DFT results

Calculations on orthorhombic CaCuSn₂ in Cmcm with r²SCAN yield a calculated VBM–CBM gap of 0.00 eV.

With r²SCAN, we obtain for Na2Cu2Se3 in C2/m a L* value of 47, a CIELAB red-green coordinate a* of 7, a b* (CIELAB color) of 7 and a C*ab of 10.

With r²SCAN, we obtain for trigonal Ba₂NiZn₆ in P-3m1 a Bader partial charge averaged over Ba sites of 1.20 e, a Bader partial charge averaged over Ni sites of -0.59 e and a Bader partial charge averaged over Zn sites of -0.30 e.

Calculations on monoclinic Rb₂TcI₂Br₄ in C2/m with HSE yield a calculated VBM–CBM gap of 2.31 eV.

Calculations on monoclinic Ga₂SnCl₈ in C2/m with r2SCAN+rVV10 shifted to the HSE06 gap yield an energy at which direct absorption first reaches 1 per micrometre of 4.52 eV, a calculated absorption onset energy minus bandgap of 0.13 eV, an energy at which direct absorption first reaches 10 per micrometre of 4.60 eV, a direct optical absorption coefficient α at λ = 589 nm of 0.00 per μm and an ideal solar cell efficiency for a 0.5 μm thick absorber with direct absorption only of 0.0 %.

Calculations on monoclinic C₁₃H₁₁N₃O₅ in P2₁ with r2SCAN+rVV10 yield an energy above the convex hull of 370 meV per atom, a cohesive energy of 5.01 eV atom⁻¹ and a volumetric mass density of 1.60 g/cm^3.

Calculations on cubic Rb₂NiCl₆ in Fm-3m with r2SCAN+U+rVV10 yield a ratio of bulk modulus to shear modulus of 1.82, a vl of 3.24 km/s, a transverse wave speed cT of 1.82 km/s, a mean sound speed of 2.03 km/s, a T_Debye of 207 K and a minimum lattice thermal conductivity of 0.45 W/(m K).

Calculations on Y2NbRh5Zn2 in P4/mbm with r²SCAN yield a Bader partial charge averaged over Y sites of 1.73 e, a Bader partial charge averaged over Nb sites of 1.32 e, a Bader partial charge averaged over Rh sites of -0.99 e and a Bader partial charge averaged over Zn sites of 0.09 e.

With HSE, we obtain for monoclinic TlFe₂PdCl₈ in C2/m a max abs(m) in Fe atomic spheres of 3.89 μ_B, a max abs(m) in Pd atomic spheres of 0.58 μ_B and a max abs(m) in Cl atomic spheres of 0.15 μ_B.

Calculations on MgAu5Ga in P4/mmm with r²SCAN yield an elastic stiffness C11 of 148 GPa, an elastic stiffness C12 of 102 GPa, an elastic stiffness C13 of 109 GPa, an elastic stiffness C33 of 150 GPa, an elastic stiffness C44 of 33.8 GPa and an elastic stiffness C66 of 15.7 GPa.

Calculations on ScCo4Ge6 in I-42m with r²SCAN yield a ρλ product along the least favorable axis of 36.7 ×10⁻¹⁶ Ω m².

Calculations on BaCa5Mg4 in P4/mmm with r²SCAN yield a shear modulus G of 13.4 GPa, a Young's modulus E of 33.1 GPa, a lateral contraction ratio ν of 0.24, a volumetric mass density of 2.02 g/cm^3, a bulk modulus (K) of 21.1 GPa and an A^U of 0.97.

With HSE, we obtain for cubic Cs₄PbNp₃O₁₂ in Im-3m a calculated VBM–CBM gap of 3.28 eV.

Calculations on trigonal Ta₂CSe₂ in P-3m1 with r2SCAN+rVV10 (remark: metallic, and in good metals electrons carry most of the heat) yield a ratio of bulk modulus to shear modulus of 1.40, a vl of 3.74 km/s, a transverse wave speed cT of 2.26 km/s, a mean sound speed of 2.50 km/s, a T_Debye of 288 K and a minimum lattice thermal conductivity of 0.69 W/(m K).

Calculations on triclinic Fe₄As₅O₁₃ in P-1 with r2SCAN+U yield an electron occupation of the 2p subshell per oxygen atom of 5.1 and an O 2p-band center vs. VBM (occupied states) of -4.20 eV.

Calculations on tetragonal LiBe₂AlTe₄ in I-42m with r2SCAN+rVV10 yield a conduction-band effective mass parallel to the ab plane of 0.55 m_e and an electron effective mass along [001] of 0.45 m_e.

Calculations on monoclinic Cs₂CoPdO₄ in C2/m with r2SCAN+U+rVV10 yield a net spin moment of 0.00 μB/atom.

Calculations on orthorhombic Pd₃Ge₂ in Cmcm with r²SCAN yield a shortest Pd–Ge distance of 2.55 Å.

With r2SCAN+rVV10, we obtain for triclinic C₁₀H₂₂I₂N₁₀NiS₂ in P-1 a μ0M of 0.045 T.

With r2SCAN+rVV10, we obtain for monoclinic PbWO₄I in C2/m a CBM effective mass of 1.40 m_e.

With r2SCAN+rVV10, we obtain for RbBaGaTe3 in Cmcm a calculated smallest direct gap including spin–orbit coupling (SOC) of 0.65 eV.

Calculations on Tb3NTe3 in P21/c with r2SCAN+rVV10 shifted to the HSE06 gap yield a long-wavelength limit of the optical refractive index n∞ of 2.90, a high-frequency dielectric constant of 8.39, a refractive index at 589 nm of 3.52, a long-wavelength birefringence of 0.164, a 589 nm birefringence of 0.585 and an energy at which direct absorption first reaches 1 per micrometre of 2.08 eV.

Calculations on Ba2Au4ZnSn3 in P-4m2 with r²SCAN yield a Re εr at 633 nm wavelength of -4.6 and an ε″(633 nm) of 19.

With HSE, we obtain for rhombohedral SrLaFe₂O₆ in R32 a calculated band gap in one spin channel of 2.77 eV.

With r2SCAN+rVV10, we obtain for monoclinic BaSr₂CdBr₈ in P2/m an electron effective mass along b of 0.49 m_e, an effective mass of electrons at an angle of 19° to the crystallographic a axis of 0.55 m_e and an electron m* at 19° relative to the a–b plane normal of 0.69 m_e.

Calculations on orthorhombic BaAg₇Al₅ in Imm2 with r²SCAN yield an interband imaginary permittivity ε″ at 0.5 eV of 104, an interband imaginary permittivity ε″ at 0.75 eV of 65, an interband imaginary permittivity ε″ at 1 eV of 52, an interband imaginary permittivity ε″ at 1.25 eV of 39, an interband imaginary permittivity ε″ at 1.5 eV of 30 and an interband imaginary permittivity ε″ at 2 eV of 20.

Calculations on tetragonal Y₂Ir₄ZnGa₃ in P-4m2 with r²SCAN yield an yttrium 4d density of states at the Fermi energy per eV per yttrium atom of 0.47, an iridium 5d density of states at the Fermi energy per eV per iridium atom of 0.35, a zinc 3d density of states at the Fermi energy per eV per zinc atom of 0.014, a gallium 4s density of states at the Fermi energy per eV per gallium atom of 0.054 and a gallium 4p density of states at the Fermi energy per eV per gallium atom of 0.32.

Calculations on C4H10Bi in P21/c with r2SCAN+rVV10 yield an elastic stiffness C44 of 4.7 GPa, an elastic stiffness C55 of 6.7 GPa, an elastic stiffness C66 of 7.7 GPa, an elastic stiffness C15 of -0.9 GPa, an elastic stiffness C25 of -0.2 GPa and an elastic stiffness C35 of 2.0 GPa.

Calculations on tetragonal BaCu₄Se₄ in I4/m with r²SCAN yield a g(EF) of 0.81 per eV per atom.

With r²SCAN, we obtain for tetragonal LaPdCuGa₂ in I-4m2 a shortest Cu–Ga distance of 2.50 Å, a shortest Pd–Ga distance of 2.50 Å and a shortest La–Pd distance of 3.30 Å.

Calculations on monoclinic C₈H₅ClN₂O₂ in P2₁/c with r2SCAN+rVV10 yield a CBM effective mass of 21.00 m_e.

With r2SCAN+U, we obtain for tetragonal CuZnNiF₆ in P4₂nm a Bader partial charge averaged over Cu sites of 1.47 e, a Bader partial charge averaged over Zn sites of 1.54 e, a Bader partial charge averaged over Ni sites of 1.51 e and a Bader partial charge averaged over F sites of -0.75 e.